{"compound": "β-SiC", "system": "Se replacing C, 1 × 10²⁰ cm⁻³ defects in the +1 charge state, 1 unpaired electron each, excluding scattering by free carriers", "method": "PBEsol (partly with r2SCAN force constants) + T-matrix and Boltzmann transport", "remark": "the same calculation in r2SCAN missed its lab check on dopants that give free carriers; the defect's scattering is probably a little low; leaves out scattering by the defect's spin or reorientation", "average phonon-defect scattering rate at 2 THz [ns⁻¹]": 0.64, "average phonon-defect scattering rate at 3 THz [ns⁻¹]": 5.7, "average phonon-defect scattering rate at 4 THz [ns⁻¹]": 65, "average phonon-defect scattering rate at 6 THz [ns⁻¹]": 150, "average phonon-defect scattering rate at 8 THz [ns⁻¹]": 100, "average phonon-defect scattering rate at 12 THz [ns⁻¹]": 110}